{"compound": "vitreous CaMgSi2O6", "system": "reaction Ca-O + H2O → Ca-OH + H-O of one molecule with one Ca-O bond, at one 2.45 Å bond picked for a low transition state and for a low product, with the attacked Ca bonded to 5 O, and the leaving O to 1 Si, 1 Mg and 1 Ca at angles of 98° and 137° to the bond", "method": "PBE0-D3(BJ) on r2SCAN+rVV10 geometries", "remark": "the same calculation in r2SCAN+rVV10 missed its lab check on reaction energies; a learned potential made the glass; other bonds change too; the search is unsure in glasses with a metal", "energy change on reaction, starting from the free gas and the gas-free glass (negative when favoured) [eV]": -1.07}
{"compound": "hydroxylated monoclinic ZrO2(-111), with 4.5 bridging OH per nm²", "system": "reaction [C4H8O]H* + Hf(NMe2)4 → [C4H8O]Hf(NMe2)3* + HNMe2 (Hf(NMe2)4 = tetrakis(dimethylamido)hafnium) at a full inhibitor layer of butanal (bound by butanal + H* → C4H9O*; 3.0 per nm²), 1.33 nm² cell", "method": "optB88-vdW//r2SCAN+rVV10", "remark": "not checked against measurements", "energy change of reaction from isolated reactants to adsorbed products [eV]": -1.42, "ΔE_r for non-interacting reactants going to non-interacting products [eV]": -0.63}
{"compound": "amorphous TiO2 with 4.1 OH per 100 Å² of surface", "system": "reaction [C5H7O2]* + Hf(NMe2)4 → NMe2* + [C5H7O2]Hf(NMe2)3* (Hf(NMe2)4 = tetrakis(dimethylamido)hafnium) at a full inhibitor layer of acetylacetone (enol) (bound by Hacac + OH* → C5H7O2* + H2O; 2.0 per nm²), less one molecule per cell,, surface cell area 1.46 nm²", "method": "r2SCAN+rVV10", "remark": "not checked against measurements; one patch of a glass that a learned potential made", "energy change of reaction from isolated reactants to adsorbed products [eV]": -1.34}
{"compound": "NiAl(110) with 4.3 Cl per nm² on its terrace", "system": "etch step *AlCl2 + *Cl → AlCl3(g) (the Al is an adatom, and takes Cl from the terrace), 0.92 nm² cell", "method": "RPBE//r2SCAN+rVV10", "remark": "not checked against measurements", "overall reaction energy to the desorbed products [eV]": 0.50, "energy of reaction to the adsorbed products, desorption energy not included [eV]": -0.14, "product desorption energy [eV]": 0.63}
{"compound": "reaction W((CH3)3CN)2(N(CH3)2)2* → W((CH3)3CN)2(CH3NCH2)(N(CH3)2)* + H* on Si-terminated tetragonal WSi2(112)", "method": "rev-vdW-DF2", "remark": "this method puts whole depositions too far uphill", "ΔE_rxn (species adsorbed separately) [eV]": -0.39}
{"compound": "formation of Al(N(CH3)2)* and F* from Al(N(CH3)2)F* on the IrAl(110) surface terminated by aluminum and iridium", "method": "optB88-vdW//rev-vdW-DF2", "remark": "this method puts whole depositions too far uphill", "ΔE_rxn (species adsorbed separately) [eV]": 1.21}
{"compound": "Si2H6* + Br* → SiH3SiH2* + HBr* on the Si-terminated TiSi(210) surface (b < c < a)", "method": "r2SCAN+rVV10//rev-vdW-DF2", "remark": "not checked against measurements; an adsorbate has partly split", "ΔE_rxn (species adsorbed separately) [eV]": 0.96}
{"compound": "elementary step Si(CH3)2* + * → SiCH3* + CH3* on Cu(111)", "method": "rev-vdW-DF2", "remark": "not checked against measurements", "ΔE_rxn (species adsorbed separately) [eV]": 0.68}
{"compound": "amorphous SiO2 with 4.1 OH per 100 Å² of surface", "system": "reaction [C2H3O2]* + Mo(PhEt)2 → [C2H3O2]Mo(PhEt)* + PhEt (Mo(PhEt)2 = bis(ethylbenzene)molybdenum) at a full inhibitor layer of acetic acid (bound by AcOH + OH* → C2H3O2* + H2O; 3.4 per nm²), surface cell area 1.45 nm²", "method": "rev-vdW-DF2//r2SCAN+rVV10", "remark": "not checked against measurements; one patch of a glass that a learned potential made; the slab has a lower form", "energy change of reaction from isolated reactants to adsorbed products [eV]": 0.52}
{"compound": "bare (0001) face of ruthenium", "system": "reaction [C2H3O2]* + Ru(cymene)(chd) → [C2H3O2]Ru(cymene)* + chd (Ru(cymene)(chd) = (1,3-cyclohexadiene)(p-cymene)ruthenium) at a full inhibitor layer of acetic acid (bound by AcOH → C2H3O2* + ½ H2; 7.6 per nm²), less one molecule per cell,, surface cell area 1.57 nm²", "method": "r2SCAN+rVV10", "remark": "not checked against measurements", "ΔE_r for non-interacting reactants going to non-interacting products [eV]": 2.46}
{"compound": "amorphous Al2O3 with 7.2 OH per 100 Å² of surface", "system": "reaction [C5H7O2]* + WCl5 → Cl* + [C5H7O2]WCl4* at a full inhibitor layer of acetylacetone (enol) (bound by Hacac + OH* → C5H7O2* + H2O; 3.6 per nm²), less one molecule per cell,, surface cell area 1.11 nm²", "method": "HSE06-D3(BJ)//r2SCAN+rVV10", "remark": "not checked against measurements; a surface atom is drawn up, over an unknown barrier; includes a rearrangement of the surface; one patch of a glass that a learned potential made; the slab has a lower form", "energy change of reaction from isolated reactants to adsorbed products [eV]": -1.49}
{"compound": "reaction ZrCpCl* → ZrCl* + (Cp)* on Si-terminated ZrSi2(021) (axes c < a < b)", "method": "r2SCAN+rVV10//rev-vdW-DF2", "remark": "this method puts whole depositions too far uphill", "ΔE_rxn (species adsorbed separately) [eV]": 1.10}
{"compound": "Ir(111) surface, no adsorbates or surface termination groups", "system": "reaction CoCp(CO)2 → Co(C5H5)(CO)* + CO* (dissociative adsorption), 1.02 nm² supercell", "method": "r2SCAN+rVV10", "remark": "not checked against measurements; other bonds change too", "reaction energy from separated reactants to product [eV]": -4.43}
{"compound": "reaction Mo((CH3)3CN)(N(CH3)2)* → Mo(N(CH3)2)* + (CH3)3CN* on Si-terminated Mo3Si(110)", "method": "optB88-vdW//rev-vdW-DF2", "remark": "this method puts whole depositions too far uphill", "ΔE_rxn (species adsorbed separately) [eV]": 0.33}
{"compound": "dissociation of Al(CH3CH(CH2)CH3)2(acac)* into Al(CH3CH(CH2)CH3)(acac)* and CH3CH(CH2)CH3* on Al/Rh-terminated RhAl(110)", "system": "acac: acetylacetonate", "method": "r2SCAN+rVV10//rev-vdW-DF2", "remark": "this method puts whole depositions too far uphill", "ΔE_rxn (species adsorbed separately) [eV]": -0.52}
{"compound": "Rh(CH2CHCH2)2* + O* -> Rh(CH2CHCH2)* + CH2CH(CH2)O* on Rh (211)", "method": "r2SCAN+rVV10//rev-vdW-DF2", "remark": "this method puts whole depositions too far uphill; the slab's lower magnetic state isn't used", "ΔE_rxn (species adsorbed separately) [eV]": 0.85}
{"compound": "the reaction HCOOH* → CHOH* + O* on Mo(110) precovered with 2.3 (Cp) per nm²", "system": "1.75 nm² cell", "method": "r2SCAN+rVV10//rev-vdW-DF2", "remark": "not checked against measurements", "ΔE_rxn (species adsorbed separately) [eV]": -1.37}
{"compound": "the reaction CH3C(CH)NCCHN* → CH3C(CH)NC* + HCN* on Co/Si-terminated CoSi(100)", "method": "optB88-vdW//rev-vdW-DF2", "remark": "not checked against measurements", "ΔE_rxn (species adsorbed separately) [eV]": 0.19}
{"compound": "surface reaction NH3_ads + O_ads → NH2_ads + OH_ads on Al-terminated RuAl(100)", "method": "rev-vdW-DF2", "remark": "not checked against measurements", "ΔE_rxn (species adsorbed separately) [eV]": -0.45}
{"compound": "CCC* → C2* + C* on Al-terminated Al3Ta(110)", "method": "RPBE//rev-vdW-DF2", "remark": "not checked against measurements", "ΔE_rxn (species adsorbed separately) [eV]": 2.16}
{"compound": "CH3CH(CH3)NCHCNC(CH2)CH3* + O* -> CH3CH(CH3)NCHCNC(CH2)CH2* + OH* on Ni (111)", "method": "rev-vdW-DF2", "remark": "not checked against measurements", "ΔE_rxn (species adsorbed separately) [eV]": 0.09}
{"compound": "Si(111), with one H on each top Si atom", "system": "etch step (*Si)SiF3 + F2(g) → *SiF + SiF4(g) (F2 breaking the last Si-Si back bond), 1.15 nm² cell", "method": "ωB97M-V//r2SCAN+rVV10", "remark": "not checked against measurements", "energy change of reaction, separated reactants to products after desorption [eV]": -7.95}
{"compound": "NH* + * → H* + N* on Ni/Si-terminated NiSi(111), with * a surface site", "method": "optB88-vdW//rev-vdW-DF2", "remark": "not checked against measurements", "ΔE_rxn (species adsorbed separately) [eV]": 0.12}
{"compound": "I loss from TiI2* to give TiI* and I* on Si-terminated C49-TiSi2(021) (a axis shortest, b axis longest)", "method": "RPBE//rev-vdW-DF2", "remark": "this method puts whole depositions too far uphill", "ΔE_rxn (species adsorbed separately) [eV]": -0.21}
{"compound": "the reaction AlH(CH3)I* → AlH(CH3)* + I* on Al-terminated Al3Ti(110)", "method": "r2SCAN+rVV10//rev-vdW-DF2", "remark": "this method puts whole depositions too far uphill", "ΔE_rxn (species adsorbed separately) [eV]": 0.06}
{"compound": "fluorinated β-Ga2O3(010), with 11.6 F per nm²", "system": "ligand transfer F* + GaCl3 → Cl* + GaFCl2, which hands Cl to a top Ga atom (originally bonded to 3 F and 2 O), 1.37 nm² cell", "method": "RPBE//r2SCAN+rVV10", "remark": "not checked against measurements; the ligand ends on another atom; the surface is metastable, as it has a lower form", "energy change of reaction, separated reactants to products after desorption [eV]": 0.12, "product desorption energy [eV]": 0.24}
{"compound": "loss of one H atom from adsorbed CHOH to the surface, forming HCO* and H*, on Si-terminated NiSi2(111)", "method": "RPBE//rev-vdW-DF2", "remark": "not checked against measurements", "ΔE_rxn (species adsorbed separately) [eV]": -0.44}
{"compound": "surface step NH* + O* → OH* + N* over Si-terminated CoSi2(111)", "method": "optB88-vdW//rev-vdW-DF2", "remark": "not checked against measurements; the surface itself rearranges", "ΔE_rxn (species adsorbed separately) [eV]": 0.42}
{"compound": "the reaction cyclo[C(C)CHCHCHCH]* → CHCHCHC(C)CH* on Ni-terminated δ-Ni2Si(100) (axes b < a < c)", "method": "optB88-vdW//rev-vdW-DF2", "remark": "not checked against measurements", "ΔE_rxn (species adsorbed separately) [eV]": 0.65}
{"compound": "O loss from CH3O* to give CH3* and O* on the N-terminated (10-11) facet of epsilon-TaN", "method": "r2SCAN+rVV10//rev-vdW-DF2", "remark": "not checked against measurements", "ΔE_rxn (species adsorbed separately) [eV]": -1.59}
{"compound": "cyclo[CCH2CHCHCHCHCH2CH]* → cyclo[CCH2CHCHCHCHCHCH]* + H* on θ-CuAl2(001) with Al termination", "method": "optB88-vdW//rev-vdW-DF2", "remark": "not checked against measurements", "ΔE_rxn (species adsorbed separately) [eV]": 0.10}
{"compound": "elementary step acac* + H2O* -> Hacac* + OH* on the Co(0001) surface", "system": "Hacac: acetylacetone (enol), acac: acetylacetonate", "method": "optB88-vdW//rev-vdW-DF2", "remark": "not checked against measurements", "ΔE_rxn (species adsorbed separately) [eV]": 0.02}